Simulation summary

Formula & Space group & Method & Result \\
\hline
tetragonal Zr5AlPb2 & I4/mcm & DFT-r2SCAN & per-atom electron population of the occupied Zr(4d) states 3.1; occupied Zr 4d band center relative to the Fermi level -1.38 eV; per-atom electron population of the occupied Al(3p) states 2.4; occupied Al 3p band center relative to the Fermi level -2.14 eV; per-atom electron population of the occupied Pb(6s) states 1.4; occupied Pb 6s band center relative to the Fermi level -9.20 eV \\
hexagonal Cr3Al9Si & P63/mmc & DFT-r2SCAN & per-atom electron population of the occupied Cr(3d) states 5.5; occupied Cr 3d band center relative to the Fermi level -1.98 eV; per-atom electron population of the occupied Al(3p) states 2.1; occupied Al 3p band center relative to the Fermi level -4.17 eV; per-atom electron population of the occupied Si(3p) states 2.8; occupied Si 3p band center relative to the Fermi level -4.69 eV \\
orthorhombic Mg3Ga4Al4 & Immm & DFT-r2SCAN & per-atom electron population of the occupied Ga(4s) states 1.2; occupied Ga 4s band center relative to the Fermi level -6.73 eV; per-atom electron population of the occupied Ga(4p) states 2.8; occupied Ga 4p band center relative to the Fermi level -3.36 eV; per-atom electron population of the occupied Al(3p) states 2.2; occupied Al 3p band center relative to the Fermi level -4.37 eV \\
orthorhombic NiPt3Sn & Pnma & DFT-r2SCAN & per-atom electron population of the occupied Sn(5p) states 2.6; occupied Sn 5p band center relative to the Fermi level -5.17 eV \\
K5AuO2At2 & Pbam & r²SCAN+rVV10 & per-atom electron population of the occupied At(6p) states 5.6; DOS-weighted average of E − E_VBM over occupied At 6p states -3.03 eV \\
C11H13N5 & C2/c & r²SCAN+rVV10 & per-atom electron population of the occupied C(2p) states 2.7; DOS-weighted average of E − E_VBM over occupied C 2p states -5.71 eV; per-atom electron population of the occupied H(1s) states 0.7; DOS-weighted average of E − E_VBM over occupied H 1s states -6.33 eV; per-atom electron population of the occupied N(2p) states 3.7; DOS-weighted average of E − E_VBM over occupied N 2p states -4.26 eV \\
rhombohedral RbYO2 & R-3m & DFT-r2SCAN & per-atom electron population of the occupied Rb(4p) states 5.9; DOS-weighted average of E − E_VBM over occupied Rb 4p states -9.94 eV; per-atom electron population of the occupied Y(4d) states 1.2; DOS-weighted average of E − E_VBM over occupied Y 4d states -1.51 eV; per-atom electron population of the occupied O(2p) states 5.1; DOS-weighted average of E − E_VBM over occupied O 2p states -1.00 eV \\
monoclinic C12H14CdI2N2 & C2/c & r²SCAN+rVV10 & per-atom electron population of the occupied N(2p) states 4.1; DOS-weighted average of E − E_VBM over occupied N 2p states -6.11 eV; per-atom electron population of the occupied H(1s) states 0.6; DOS-weighted average of E − E_VBM over occupied H 1s states -5.92 eV; per-atom electron population of the occupied Cd(4d) states 10; DOS-weighted average of E − E_VBM over occupied Cd 4d states -7.57 eV \\